Computed values

Within r²SCAN, HfNbTi₂O₈ (space group Pmmm) ((001) plane strained biaxially by +2%) is found to have a DOS within ~0.4 eV of E<sub>F</sub> of 0.429 states/eV per atom, a strain energy of 14.98 meV per atom and a half-trace of the in-plane stress tensor (compression negative) of 10.53 GPa.
orthorhombic tritungsten carbide (space group #62) (-2.4% equibiaxial strain in (010)) was studied in r²SCAN, where its DOS within ~0.4 eV of E<sub>F</sub> equals 0.421 states/eV per atom and its half-trace of the in-plane stress tensor (compression negative) equals -14.50 GPa.
trigonal Mo<sub>4</sub>Zr<sub>8</sub>CN<sub>3</sub> (space group #164) (at 4 gigapascals) was studied in WC, where its DOS within ~0.4 eV of E<sub>F</sub> equals 0.930 states/eV per atom.
trigonal Ge<sub>4</sub>Si<sub>5</sub>C<sub>3</sub> (space group #156) (at 2 gigapascals) was studied in PBE+D3(BJ) (remark: doubtful), where its DOS within ~0.4 eV of E<sub>F</sub> equals 0.155 states/eV per atom.